Simulation summary

Al3Zr/amorphous ZrO2 stack by r2SCAN (remark: a learned potential made the glass) → Φm,vac (separated metal slab) 3.966 eV, rigid work of separation 2.151 J m⁻²
crystalline Cr3Nb/amorphous ZrO2 stack, with 4.5 interfacial O atoms per nm² by r2SCAN (remark: a learned potential made the glass) → Φm,vac (separated metal slab) 4.837 eV, rigid work of separation 3.123 J m⁻²
CdW/amorphous HfO2 stack by r2SCAN (remark: a learned potential made the glass) → Φm,vac (separated metal slab) 3.979 eV, rigid work of separation 0.887 J m⁻²
crystalline PdRe/amorphous ZrO2 stack, with 2 interfacial O atoms per nm² by r2SCAN (remark: a learned potential made the glass) → Φm,vac (separated metal slab) 5.584 eV, rigid work of separation 2.654 J m⁻²
crystalline Zn/amorphous HfO2 stack by r2SCAN (remark: a learned potential made the glass) → Φm,vac (separated metal slab) 4.336 eV, rigid work of separation 0.551 J m⁻²
crystalline TaW/amorphous ZrO2 stack, with 4.5 interfacial O atoms per nm² by r2SCAN (remark: a learned potential made the glass) → Φm,vac (separated metal slab) 5.101 eV, rigid work of separation 3.037 J m⁻²
crystalline NbWC2/amorphous HfO2 stack, with 7 interfacial O atoms per nm² by r2SCAN (remark: a learned potential made the glass) → Φm,vac (separated metal slab) 5.450 eV
crystalline Hf3Ta/amorphous HfO2 stack, with 4.5 interfacial O atoms per nm² by r2SCAN (remark: a learned potential made the glass) → Φm,vac (separated metal slab) 4.020 eV, rigid work of separation 3.265 J m⁻²